Calculated properties

tetragonal Lu4CS3 (space group I4/mmm) / DFT (PBEsol) / elastic constant C33 252.5 GPa / elastic constant C44 54.97 GPa / Poisson's ratio (Hill average) 0.217 / longitudinal speed of sound in a polycrystal 4.796 km/s / transverse speed of sound in a polycrystal 2.883 km/s / elastic Debye temperature 363.3 K
tetragonal AgPd2Sc (space group P4/mmm) / r2SCAN+D3(BJ)-ATM+SOC / density of states within about 0.2 eV of the Fermi level 0.351 states/eV per atom / mean Fermi velocity 2.543 10⁵ m/s